[TASK] silicon vacancy near the interface between SiO₂ and Si(001) in model 3, 4.9 Å into Si from interface 1, 4-fold Si-coordinated site (remark: one site in one model; one charge is only metastable; a nearby site is lower; a lower state of another sort isn't counted; a broken-symmetry spin state; the same calculation in HSE06 missed its lab check): transition level above valence band of Si (+1/0) = -0.07 eV
[DFT (r2SCAN)] an O vacancy with added H near the interface of HfO2/SiO2 on Si(001) (model 2), 0.8 Å into the amorphous SiO2 from interface 1, the upper (001) face of Si against SiO2 (remark: one site in one model; a metastable level in HSE06; the passivant doesn't stay bonded at the defect; includes a wider rearrangement of the stack; its depth differs with its charge; the same calculation in HSE06 missed its lab check): transition level above valence band of Si (0/-1) = 0.18 eV